Computed values

ordered Ga2S0.5Se0.5Te2 [R3m], on the lattice of Sb4SSeTe4
functional: rev-vdW-DF2
electronic DOS in a window of about ±0.2 eV centered on the Fermi energy: 0.573 states/eV per atom

OF2 [Pnma], at 4 GPa
functional: LDA
calculated energy gap: 1.9 eV

Ba2CdO3 [I4/mmm]
functional: vdW-DF-C09
Voigt–Reuss–Hill shear modulus: 34.79 GPa
Hill-averaged Young's modulus: 90.56 GPa
C11: 123.9 GPa
C12: 60.55 GPa
C13: 44.98 GPa

RhSeBr [P3m1], on the lattice of RhTeBr
functional: r²SCAN+rVV10
C33: 3.95 GPa
C44: 5.09 GPa
Poisson's ratio (Voigt–Reuss–Hill average): 0.137